Simulation summary

The (100) surface plane of WPtNi2 [I-4m2] (slab thickness = 7.3 Å) was studied in r2SCAN, where its γ_surf equals 2.81 J m-2.
The (100) surface of TiRhPtZn [I-4m2] (8.0 Å film) was studied in r2SCAN, where its γ_surf equals 2.33 J m-2.
The (001) surface of Ni5Cu4 [I4/mmm] (7.0 Å film) was studied in MACE-MPA-0 (machine-learned potential), where its γ_surf equals 2.06 J m-2.
Within HSE12s+SOC, the (110) surface plane of Li2CaGe [Fm-3m] (slab thickness = 6.9 Å) (remark: doubtful: it includes the strain energy of another functional's geometry) is found to have a γ_surf of 0.82 J m-2.
The (0001) surface plane of trigonal Na3InCl6 [P-31c] (slab thickness = 6.2 Å) was studied in SevenNet-l3i5 (machine-learned potential), where its γ_surf equals 0.15 J m-2.
Within PBEsol+D3(BJ), the (001) surface plane of CdGa2GeO6 [C2/c] (slab thickness = 7.9 Å) (remark: doubtful: it includes the strain energy of another functional's geometry) is found to have a γ_surf of 1.47 J m-2.
The (100) surface plane of Sr2CuFeO3S [P4/nmm] (slab thickness = 7.7 Å) was studied in r2SCAN, where its γ_surf equals 0.88 J m-2.
The (100) surface plane of TiNi2Al5 [I4/mmm] (slab thickness = 3.9 Å) was studied in HSE06 (remark: doubtful: it includes the strain energy of another functional's geometry), where its γ_surf equals 1.94 J m-2.
Within MS-PBEl, the (001) surface of Mg2Pd2Ga3 [C2/m] (18.6 Å film) (remark: doubtful: it includes the strain energy of another functional's geometry) is found to have a γ_surf of 1.28 J m-2.
Within PBEsol, the (0001) surface plane of Mg3Bi2 [R-3c] (slab thickness = 14.3 Å) is found to have a γ_surf of 0.39 J m-2.
The (100) surface plane of RbSrSb [P4/nmm] (slab thickness = 8.4 Å) was studied in r2SCAN, where its γ_surf equals 0.42 J m-2.
Within HSE06, the (001) surface of CsF2 [I4/mmm] (10.7 Å film) (remark: doubtful: it includes the strain energy of another functional's geometry) is found to have a γ_surf of 0.13 J m-2.
Within PBEsol, the (110) surface plane of Hf2Nb2CN3 [P2/m] (slab thickness = 10.7 Å) is found to have a γ_surf of 2.33 J m-2.
The (11-20) surface plane of Ti4InBiN2 [P-6m2] (slab thickness = 4.8 Å) was studied in HSE06 (remark: doubtful: it includes the strain energy of another functional's geometry), where its γ_surf equals 1.40 J m-2.
Within HSE06, the (110) surface of TaPd5Zn4 [P4/mmm] (6.0 Å film) (remark: doubtful: it includes the strain energy of another functional's geometry) is found to have a γ_surf of 1.56 J m-2.
Within MS-B86bl, the (100) surface plane of LaPd2SbP [P4/nmm] (slab thickness = 4.5 Å) (remark: doubtful: it includes the strain energy of another functional's geometry) is found to have a γ_surf of 0.80 J m-2.
The (100) surface plane of K2PdTe2 [Immm] (slab thickness = 10.0 Å) was studied in PET-OMat-S (machine-learned potential), where its γ_surf equals 0.53 J m-2.
Within BEEF-vdW, the (100) surface of Mg2Y2Cu [Ibam] (12.7 Å film) (remark: doubtful: it includes the strain energy of another functional's geometry) is found to have a γ_surf of 1.18 J m-2.
Within PET-OMAD-S (machine-learned potential), the (110) surface of Sc2CuSe [Cmcm] (10.8 Å film) is found to have a γ_surf of 1.28 J m-2.
The (100) surface plane of CsGdTe4 [P4/nbm] (slab thickness = 13.5 Å) was studied in LDA+U (remark: doubtful: it includes the strain energy of another functional's geometry), where its γ_surf equals 0.46 J m-2.
Within HSE06, the (001) surface plane of MnAl2Ge [Cmcm] (slab thickness = 3.9 Å) (remark: doubtful: it includes the strain energy of another functional's geometry) is found to have a γ_surf of 1.49 J m-2.
The (10-10) surface of Sr5Mg [P-62m] (18.2 Å film) was studied in PBEsol, where its γ_surf equals 0.43 J m-2.
Within PBEsol, the (001) surface plane of B19 WIr [Pmma] (slab thickness = 4.8 Å) is found to have a γ_surf of 2.81 J m-2.
The (010) surface plane of Sr2Au3Ag [Cm] (slab thickness = 9.4 Å) was studied in HSE06 (remark: doubtful: it includes the strain energy of another functional's geometry), where its γ_surf equals 0.74 J m-2.